compound & space group & case & theory & result & measured \\
\hline
Pb2SeTe & R-3m & (11-20) surface, 4.4 Å film & LDA & electron affinity χ 3.65 eV & - \\
(10-10)-oriented hexagonal close-packed Zn surface & - & 9.1 Å film & PBE & electron work function 4.29 eV & Zn (P63/mmc): work function 4.26 eV \\
SrGa$_2$H$_2$ & P-3m1, No. 164 & - & r2SCAN+D4 & electronic DOS in a window of about ±0.4 eV centered on the Fermi energy 0.045 states/eV per atom & - \\
(0 1 0)-oriented CSi$_2$N$_4$ surface & P2$_1$/m, No. 11 & 5.5 Å film & r2SCAN & ionization potential (IP) 6.23 eV & - \\
MgCuAl$_4$O$_8$ & F-43m, No. 216 & neutral point defect Va$_{O}$ (next to 3 Al and 1 Mg), 28-atom cell & PBEsol & mean radial displacement of the defect's first coordination shell (positive outward) 0.184 Å; max. displacement of host atoms 0.197 Å & - \\
Ta4C5 & I4/m & (001) surface, 4.4 Å film & PBE & average nearest-neighbor distance ⟨d$_{NN}$⟩ 2.059 Å; separation of the film's two opposite outermost atomic planes 2.850 Å; shortest interatomic distance d$_{min}$ 2.038 Å & - \\
MoWSi4 & P4/nmm & (100) surface, 4.8 Å film & PBE & average nearest-neighbor distance ⟨d$_{NN}$⟩ 2.554 Å; separation of the film's two opposite outermost atomic planes 3.128 Å; shortest interatomic distance d$_{min}$ 2.546 Å & - \\
Sn & - & (110) thin film, about 10 Å thick, with In for the outermost Sn & PBEsol & electronic DOS in a window of about ±0.2 eV centered on the Fermi energy 0.544 states/eV per atom & - \\
ordered In$_{0.5}$Al$_{1.5}$O$_3$ & R3, No. 146 & point defect Cd$_{Al}$ (site 2 of 3), 1 in 12 & r2SCAN+D3(BJ) & net μ$_{spin}$ per cell 1 μB; highest spin moment of any atom 0.085 μB & - \\
(1 0 1)-oriented tetragonal YBa$_2$Cu$_3$O$_6$ surface & - & 7.4 Å film & r2SCAN & surface energy 1.05 J/m2 & - \\
(11-20)-oriented In$_2$GaAlP$_4$ surface & P3m1, No. 156 & 8.1 Å film & PBEsol & ionization potential (IP) 5.50 eV & - \\
(0 1 0)-oriented PbCrO$_4$ surface & Cmmm, No. 65 & 13.4 Å film & PBEsol & magnetic moment per atom 0.32 μB/atom & - \\
ordered Hf$_{0.5}$Ti$_{0.5}$N & P4/mmm, No. 123 & - & SevenNet-l3i5 (machine-learned potential) & G$_H$ 131.9 GPa; Hill-averaged Young's modulus 340.9 GPa; enthalpy of mixing ΔH$_{mix}$ from the Fm-3m end members TiN and HfN 31.67 meV/atom; Poisson's ratio (Voigt–Reuss–Hill average) 0.292; polycrystalline longitudinal elastic wave velocity v$_l$ 6.769 km/s; shear sound speed (polycrystalline) 3.668 km/s & - \\
(0 1 0)-oriented AgTlSe surface & Pnma, No. 62 & 9.2 Å film & PBE0@PBE & electron affinity χ 3.19 eV & - \\
CaNi$_4$PbSi$_2$ & P-6m2, No. 187 & point defect Pt$_{Ni}$ (7-fold site), 1 in 16 & LAK & electronic DOS in a window of about ±0.4 eV centered on the Fermi energy 0.553 states/eV per atom & - \\
Hf$_2$ZrS$_6$ & P-31m, No. 162 & - & PBE+D3(BJ) & unit cell dimension a 6.252 Å; lattice constant c 5.742 Å; calculated density 5.471 g/cc; average nearest-neighbor distance ⟨d$_{NN}$⟩ 2.538 Å; average spacing between adjacent layers 5.742 Å & - \\